r²SCAN run on tetragonal TaNi4P2 [P4_2/mnm, No. 136] finished: ħω_p = 2.78 eV, Fermi-surface rms average of vF = 2.25 ×10⁵ m/s, product of electrical resistivity ρ and carrier mean free path λ = 16.2 ×10⁻¹⁶ Ω m², minimum plasma frequency = 2.68 eV, largest intraband plasma frequency = 2.97 eV, ρ0λ along the best axis = 15.1 ×10⁻¹⁶ Ω m²
r²SCAN run on monoclinic CoRh3Pt2 [C2/m, No. 12] finished: ħω_p = 4.89 eV, Fermi-surface rms average of vF = 3.32 ×10⁵ m/s, product of electrical resistivity ρ and carrier mean free path λ = 7.69 ×10⁻¹⁶ Ω m², minimum plasma frequency = 2.32 eV, largest intraband plasma frequency = 6.47 eV, ρ0λ along the best axis = 4.62 ×10⁻¹⁶ Ω m²